Simulation summary

r2SCAN+D3(BJ)-ATM predicts that Cs2Li2Cd2Te3Se (C2) (remark: without LO-TO splitting) has a highest Γ-point phonon frequency of 310 cm-1.

r2SCAN gives tetragonal CrNi2Ag (#123) (pressure: 2.5 GPa) a lowest optical-branch frequency at the BZ center (negative for an imaginary mode) of 104.1 cm-1.

PET-OMat-S (machine-learned potential) gives LiScTe2 (P3m1) a bulk modulus B0 of 32 GPa.

LDA gives orthorhombic Rb2PdSe2 (#71) a cell volume per atom of 27.5 Å³ per atom.

r2SCAN gives Fe3GaSi2 (P6/mmm) (+1.6% biaxial strain in the (0001) plane) a D(E) averaged from about 0.4 eV below to about 0.4 eV above EF of 0.365 states/eV per atom, a maximum phonon frequency at Γ (simulation cell) of 448.5 cm-1, a largest local magnetic moment (spin contribution) of 2.091 μB, an E_strain of 7.030 meV atom⁻¹ and an average in-plane stress (tensile positive) of 5.106 GPa.

r2SCAN-L predicts that tetragonal TiNbO4 (#119) has a net magnetization of 0.11 Bohr magnetons per atom.

r2SCAN predicts that monoclinic Mg2HfO4 (#12) (ε_biax = -1.5% in the (100) plane) (remark: without LO-TO splitting) has a highest Γ-point phonon frequency of 749 cm-1.

PBEsol predicts that cubic ScCuCoGa (#216) (cell parameters taken from ScIrCoGa) has a lowest optical-branch frequency at the BZ center (negative for an imaginary mode) of 114.1 cm-1.

DSH+SOC predicts that tetragonal Sr2AlNbO6 (#87) (+2.4% [110] uniaxial strain, lateral dimensions fixed) has a computed minimum vertical band gap of 5.676 eV.

PBEsol predicts that monoclinic La4S4TeSe (#12) has an E_f of -2.01 eV/atom.

PBEsol predicts that TaVSn2 (I4mm) (at 3 GPa) has a lowest optical-branch frequency at the BZ center (negative for an imaginary mode) of 69.98 cm-1.

PBEsol predicts that orthorhombic Ga5P3Se3 (#25) has a polycrystalline transverse sound velocity of 2.675 km s⁻¹ and a Debye temperature (elastic) of 315.5 K.